Computed values

interstitial C at the (8 -9 1 5)/(4 -3 -1 -15) asymmetric grain boundary (86°) of hcp Ru, MLIP stability rank 62/84 (rank 1 most stable), solute coverage 0.97 atoms/nm² by r²SCAN (remark: not checked against measurements) -> segregation energy from its most stable site in bulk Ru (negative if bound) -0.04 eV